amorphous InZnO_x (In/Zn = 2/1), Zn atom (bonded to 5 O; 2.53 Å from the defect) at interstitial H (charge -1; as a hydroxyl; nearest metals Zn at 2.4 Å, Zn at 2.5 Å, In at 2.7 Å, In at 2.8 Å and In at 3.0 Å) | r²SCAN (remark: not checked against measurements; a learned potential made the glass; metals trap two of the electrons, and in HSE06 such forms are almost never as stable as charge +1; includes a lasting rearrangement of the glass; without the cell's charged background, about 0.2 eV higher per unit of positive charge; with the core hole its sign may differ) | Zn 1s binding energy shift without final-state effects, relative to the Zn average in the defect-free film -0.61 eV | Zn 1s binding energy shift without final-state effects, relative to the same atom in the absence of the defect -0.36 eV
a-InGaZnO (In:Ga:Zn = 3:1:2), Zn atom (bonded to 4 O; 2.91 Å from the defect) at interstitial H (charge -1; as a hydroxyl; nearest metals Zn at 2.6 Å, In at 2.8 Å, Ga at 2.8 Å, In at 2.8 Å and Zn at 2.9 Å) | r²SCAN (remark: not checked against measurements; a learned potential made the glass; it may ionize in a larger cell; metals trap two of the electrons, and in HSE06 such forms are almost never as stable as charge +1; without the cell's charged background, about 0.2 eV higher per unit of positive charge; with the core hole its sign may differ) | Zn 1s binding energy shift without final-state effects, relative to the Zn average in the defect-free film -0.12 eV | Zn 1s binding energy shift without final-state effects, relative to the same atom in the absence of the defect 0.08 eV
amorphous In-Ga-Zn oxide (In:Ga:Zn = 1:4:1), Zn atom (bonded to 5 O; 3.73 Å from the defect) at an O vacancy (charge +2; the missing O was bonded to 1 In, 1 Ga and 1 Zn; nearest metals Ga at 2.4 Å, Zn at 2.6 Å, In at 2.6 Å, Ga at 2.8 Å and Ga at 2.9 Å) | r²SCAN (remark: not checked against measurements; a learned potential made the glass; without the cell's charged background, about 0.2 eV higher per unit of positive charge; with the core hole its sign may differ) | Zn 1s binding energy shift without final-state effects, relative to the Zn average in the defect-free film 0.11 eV | Zn 1s binding energy shift without final-state effects, relative to the same atom in the absence of the defect 0.09 eV
amorphous In-Zn oxide (In:Zn = 1:2), Zn atom (bonded to 4 O; 3.53 Å from the defect) at two interstitial H from a split H2 (charge 0; as one H on metal and a hydroxyl; the metals nearest to either H are Zn at 1.6 Å, Zn at 2.4 Å, Zn at 2.4 Å, Zn at 2.5 Å and In at 2.6 Å) | r²SCAN (remark: not checked against measurements; a learned potential made the glass; with the core hole its sign may differ) | Zn 1s binding energy shift without final-state effects, relative to the Zn average in the defect-free film -0.09 eV | Zn 1s binding energy shift without final-state effects, relative to the same atom in the absence of the defect -0.01 eV
amorphous GaZnO_x (Ga/Zn = 1/5), Zn atom (bonded to 4 O; 3.37 Å from the defect) at an O vacancy holding one H (charge -1; as H on metal; the missing O was bonded to 4 Zn; nearest metals Zn at 1.6 Å, Zn at 1.8 Å, Zn at 1.8 Å, Zn at 2.5 Å and Zn at 3.4 Å) | r²SCAN (remark: not checked against measurements; a learned potential made the glass; metals trap two of the electrons, and in HSE06 such forms are almost never as stable as charge +1; without the cell's charged background, about 0.2 eV higher per unit of positive charge; with the core hole its sign may differ) | Zn 1s binding energy shift without final-state effects, relative to the Zn average in the defect-free film -0.63 eV | Zn 1s binding energy shift without final-state effects, relative to the same atom in the absence of the defect -0.49 eV
amorphous GaZnO_x (Ga/Zn = 1/1), Zn atom (bonded to 4 O; 2.79 Å from the defect) at interstitial H (charge +1; as a hydroxyl; nearest metals Ga at 2.4 Å, Ga at 2.5 Å, Zn at 2.8 Å, Zn at 2.8 Å and Ga at 3.0 Å) | r²SCAN (remark: not checked against measurements; a learned potential made the glass; without the cell's charged background, about 0.2 eV higher per unit of positive charge; with the core hole its sign may differ) | Zn 1s binding energy shift without final-state effects, relative to the Zn average in the defect-free film 0.35 eV | Zn 1s binding energy shift without final-state effects, relative to the same atom in the absence of the defect 0.25 eV
amorphous GaZnO_x (Ga/Zn = 5/1), Zn atom (bonded to 4 O; 3.30 Å from the defect) at an O vacancy (charge +2; the missing O was bonded to 2 Ga and 1 Zn; nearest metals Zn at 2.2 Å, Ga at 2.4 Å, Ga at 2.9 Å, Zn at 3.3 Å and Ga at 3.3 Å) | r²SCAN (remark: not checked against measurements; a learned potential made the glass; includes a lasting rearrangement of the glass; without the cell's charged background, about 0.2 eV higher per unit of positive charge; with the core hole its sign may differ) | Zn 1s binding energy shift without final-state effects, relative to the Zn average in the defect-free film -0.02 eV | Zn 1s binding energy shift without final-state effects, relative to the same atom in the absence of the defect -0.46 eV
amorphous InZnO_x (In/Zn = 5/1), Zn atom (bonded to 5 O; to 4 O without the defect; 2.60 Å from the defect) at an O vacancy (charge +2; the missing O was bonded to 2 In and 1 Zn; nearest metals Zn at 2.1 Å, In at 2.5 Å, In at 2.5 Å, Zn at 2.6 Å and In at 3.4 Å) | r²SCAN (remark: not checked against measurements; a learned potential made the glass; without the cell's charged background, about 0.2 eV higher per unit of positive charge; with the core hole its sign may differ) | Zn 1s binding energy shift without final-state effects, relative to the Zn average in the defect-free film -0.13 eV | Zn 1s binding energy shift without final-state effects, relative to the same atom in the absence of the defect -0.02 eV
a-InGaZnO (In:Ga:Zn = 1:1:4), Zn atom (bonded to 4 O; 2.85 Å from the defect) at an O vacancy (charge 0; the missing O was bonded to 1 In and 2 Zn; nearest metals Zn at 1.6 Å, Zn at 1.7 Å, In at 1.8 Å, Zn at 2.8 Å and In at 3.0 Å) | r²SCAN (remark: not checked against measurements; a learned potential made the glass; with the core hole its sign may differ) | Zn 1s binding energy shift without final-state effects, relative to the Zn average in the defect-free film -0.30 eV | Zn 1s binding energy shift without final-state effects, relative to the same atom in the absence of the defect -0.33 eV
amorphous GaZnO_x (Ga/Zn = 1/2), Zn atom (bonded to 5 O; 3.93 Å from the defect) at an O vacancy (charge +2; the missing O was bonded to 3 Zn; nearest metals Zn at 1.8 Å, Zn at 1.9 Å, Ga at 3.0 Å, Ga at 3.1 Å and Ga at 3.2 Å) | r²SCAN (remark: not checked against measurements; a learned potential made the glass; includes a lasting rearrangement of the glass; without the cell's charged background, about 0.2 eV higher per unit of positive charge; with the core hole its sign may differ) | Zn 1s binding energy shift without final-state effects, relative to the Zn average in the defect-free film 0.40 eV | Zn 1s binding energy shift without final-state effects, relative to the same atom in the absence of the defect 0.16 eV
amorphous GaZnO_x (Ga/Zn = 2/1), Zn atom (bonded to 4 O; to 5 O without the defect; 2.52 Å from the defect) at an O vacancy (charge 0; the missing O was bonded to 2 Ga and 2 Zn; nearest metals Ga at 1.6 Å, Ga at 1.8 Å, Zn at 2.5 Å, Zn at 2.6 Å and Zn at 2.8 Å) | r²SCAN (remark: not checked against measurements; a learned potential made the glass; with the core hole its sign may differ) | Zn 1s binding energy shift without final-state effects, relative to the Zn average in the defect-free film 0.01 eV | Zn 1s binding energy shift without final-state effects, relative to the same atom in the absence of the defect 0.24 eV
a-InGaZnO (In:Ga:Zn = 1:1:2), Zn atom (bonded to 4 O; 3.75 Å from the defect) at an O vacancy with one H 3.4 Å away (charge -1; as H on metal; the missing O was bonded to 1 Ga and 3 Zn; the metals nearest to the vacant site are Zn at 1.5 Å, Ga at 1.6 Å, Zn at 2.8 Å, Zn at 3.3 Å and Zn at 3.4 Å) | r²SCAN (remark: not checked against measurements; a learned potential made the glass; metals trap two of the electrons, and in HSE06 such forms are almost never as stable as charge +1; without the cell's charged background, about 0.2 eV higher per unit of positive charge; with the core hole its sign may differ) | Zn 1s binding energy shift without final-state effects, relative to the Zn average in the defect-free film 0.24 eV | Zn 1s binding energy shift without final-state effects, relative to the same atom in the absence of the defect 0.23 eV
a-InGaZnO (In:Ga:Zn = 2:1:3), Zn atom (neighbours O at 1.94, 2.01 and 2.03 Å; H at 1.55 Å; nearest metal In at 2.91 Å; 1.55 Å from the defect) at interstitial H (charge -1; as H on metal; nearest metals Zn at 1.5 Å, Zn at 1.8 Å, Zn at 1.9 Å, Zn at 2.9 Å and Zn at 3.4 Å) | r²SCAN (remark: not checked against measurements; a learned potential made the glass; usually not the lowest form at this charge; includes a lasting rearrangement of the glass; without the cell's charged background, about 0.2 eV higher per unit of positive charge; with the core hole its sign may differ) | Zn 1s binding energy shift without final-state effects, relative to the Zn average in the defect-free film 0.50 eV | Zn 1s binding energy shift without final-state effects, relative to the same atom in the absence of the defect 0.73 eV
a-InGaZnO (In:Ga:Zn = 1:3:6), Zn atom (bonded to 4 O; 3.37 Å from the defect) at an O vacancy (charge 0; the missing O was bonded to 1 Ga and 2 Zn; nearest metals Zn at 1.3 Å, Ga at 1.6 Å, Ga at 2.8 Å, Zn at 2.9 Å and Zn at 3.4 Å) | r²SCAN (remark: not checked against measurements; a learned potential made the glass; with the core hole its sign may differ) | Zn 1s binding energy shift without final-state effects, relative to the Zn average in the defect-free film -0.02 eV | Zn 1s binding energy shift without final-state effects, relative to the same atom in the absence of the defect 0.22 eV
amorphous InZnO_x (In/Zn = 1/3), Zn atom (bonded to 4 O; 3.63 Å from the defect) at an O vacancy (charge +2; the missing O was bonded to 1 In and 2 Zn; nearest metals Zn at 2.2 Å, In at 2.2 Å, Zn at 2.2 Å, Zn at 2.5 Å and Zn at 2.8 Å) | r²SCAN (remark: not checked against measurements; a learned potential made the glass; without the cell's charged background, about 0.2 eV higher per unit of positive charge; with the core hole its sign may differ) | Zn 1s binding energy shift without final-state effects, relative to the Zn average in the defect-free film -0.34 eV | Zn 1s binding energy shift without final-state effects, relative to the same atom in the absence of the defect -0.10 eV
amorphous In-Zn oxide (In:Zn = 1:5), Zn atom (bonded to 4 O; 3.50 Å from the defect) at an O vacancy (charge +2; the missing O was bonded to 2 In and 2 Zn; nearest metals In at 2.2 Å, Zn at 2.2 Å, In at 2.4 Å, Zn at 2.5 Å and Zn at 3.2 Å) | r²SCAN (remark: not checked against measurements; a learned potential made the glass; the structure isn't a minimum in HSE06; without the cell's charged background, about 0.2 eV higher per unit of positive charge; with the core hole its sign may differ) | Zn 1s binding energy shift without final-state effects, relative to the Zn average in the defect-free film -0.02 eV | Zn 1s binding energy shift without final-state effects, relative to the same atom in the absence of the defect 0.23 eV